First-principles data

Calculations on gaseous In2(C6H12NO)2(Me)4 in the saturated vapor over solid In2(C6H12NO)2(Me)4 (C6H12NO has SMILES CC([O-])=NC(C)(C)C) (molecular crystal, space group P-1, hypothetical packing copied from the Al analogue) with r2SCAN+rVV10//rev-vdW-DF2 (remark: the same calculation in rev-vdW-DF2 missed its lab check on differences between like compounds; melting and decomposition are ignored) yield a vapour-phase mole fraction at the temperature where the vapour pressure reaches 1 Torr of 0.41.
Calculations on gaseous HgI2 in the saturated vapor over solid HgI2 (layered P42/nmc structure, 2 f.u. per primitive cell) with PBE0-D4//rev-vdW-DF2 (remark: the same calculation in rev-vdW-DF2 missed its lab check on differences between like compounds; melting and decomposition are ignored; the volume may be wrong, to judge by measurements) yield a vapour-phase mole fraction at the temperature where the vapour pressure reaches 1 Torr of 1.
With rev-vdW-DF2, we obtain for gaseous Ga2(C6H12NO)2(Me)4 in the saturated vapor over solid Ga2(C6H12NO)2(Me)4 (C6H12NO has SMILES CC([O-])=NC(C)(C)C) (molecular crystal, space group P-1, hypothetical packing copied from the Al analogue) (remark: this method missed its lab check on differences between like compounds; melting and decomposition are ignored; this method overstates metal-organics' vapor pressures, on average over tenfold; a free molecule has an imaginary mode; this functional's sublimation energies depend on the pseudopotentials) a vapour-phase mole fraction at the temperature where the vapour pressure reaches 1 Torr of 2.7e-05.
With rev-vdW-DF2, we obtain for gaseous AgC5F6HN2 in the saturated vapor over solid Ag3(C5HF6N2)3 (C5HF6N2 has SMILES FC(F)(F)c1cc(C(F)(F)F)[n-]n1) (ordered representation of a disordered molecular crystal, in space group P1̄, primitive cell containing 2 formula units) (remark: this method missed its lab check on differences between like compounds; melting and decomposition are ignored; this method overstates metal-organics' vapor pressures, on average over tenfold; a very soft mode may overstate the entropy and pressure; this functional's sublimation energies depend on the pseudopotentials) a vapour-phase mole fraction at the temperature where the vapour pressure reaches 1 Torr of 6.7e-16.
With r2SCAN-D4//rev-vdW-DF2, we obtain for gaseous TiC17H35NO5 in the saturated vapor over solid Ti2(C8H14NO2)2(OiPr)6 (C8H14NO2 has SMILES COCCN=C(C)C=C(C)[O-]) (hypothetical molecular crystal isostructural with the Zr analogue, space group P1̄, 1 f.u. per primitive cell) (remark: the same calculation in rev-vdW-DF2 missed its lab check on differences between like compounds; melting and decomposition are ignored; this method overstates metal-organics' vapor pressures, on average over tenfold; a very soft mode may overstate the entropy and pressure) a vapour-phase mole fraction at the temperature where the vapour pressure reaches 1 Torr of 1.
With r2SCAN+rVV10//rev-vdW-DF2, we obtain for gaseous InC12H33OSi3 in the saturated vapor over solid In2(C4H11OSi)2(CH2SiMe3)4 (C4H11OSi has SMILES C[Si](C)(C)C[O-], CH2SiMe3 has SMILES C[Si](C)(C)[CH2-]) (molecular crystal, space group P-1, 2 formula units per primitive cell, hypothetical packing copied from the Ga analogue) (remark: the same calculation in rev-vdW-DF2 missed its lab check on differences between like compounds; melting and decomposition are ignored; a very soft mode may overstate the entropy and pressure) a vapour-phase mole fraction at the temperature where the vapour pressure reaches 1 Torr of 3.5e-06.
Calculations on gaseous ZnC7H14O2 in the saturated vapor over solid Zn4(C5H9O2)4(Et)4 (C5H9O2 has SMILES [O-]CC1CCCO1) (molecular crystal in the I41/a structure, primitive cell of 2 formula units) with r2SCAN+rVV10//rev-vdW-DF2 (remark: the same calculation in rev-vdW-DF2 missed its lab check on differences between like compounds; melting and decomposition are ignored) yield a vapour-phase mole fraction at the temperature where the vapour pressure reaches 1 Torr of 0.65.
With r2SCAN-D4//rev-vdW-DF2, we obtain for gaseous AlC9H23N2O in the saturated vapor over solid Al2(C7H17N2O)2(Me)4 (C7H17N2O has SMILES CN(C)CC([O-])CN(C)C) (molecular crystal (P1̄, 1 f.u. per primitive cell), hypothetical In-analogue packing, disordered crystal modelled with a single ordered arrangement) (remark: the same calculation in rev-vdW-DF2 missed its lab check on differences between like compounds; melting and decomposition are ignored; this method overstates metal-organics' vapor pressures, on average over tenfold) a vapour-phase mole fraction at the temperature where the vapour pressure reaches 1 Torr of 0.0023.
With PBE0-D4//rev-vdW-DF2, we obtain for gaseous GaC8H20NO in the saturated vapor over solid Ga2(C6H14NO)2(Me)4 (C6H14NO has SMILES CC(C)N([O-])C(C)C) (hypothetical molecular crystal isostructural with the Al analogue, space group P1̄, 1 f.u. per primitive cell) (remark: the same calculation in rev-vdW-DF2 missed its lab check on differences between like compounds; melting and decomposition are ignored; this method overstates metal-organics' vapor pressures, on average over tenfold) a vapour-phase mole fraction at the temperature where the vapour pressure reaches 1 Torr of 0.0013.
With rev-vdW-DF2, we obtain for gaseous Al2(C5H10N)2(Me)4 in the saturated vapor over solid Al2(C5H10N)2(Me)4 (C5H10N has SMILES [NH-]C1CCCC1) (molecular P41212 phase with a 4-formula-unit primitive cell) (remark: this method missed its lab check on differences between like compounds; melting and decomposition are ignored; this method overstates metal-organics' vapor pressures, on average over tenfold; this functional's sublimation energies depend on the pseudopotentials) a vapour-phase mole fraction at the temperature where the vapour pressure reaches 1 Torr of 1.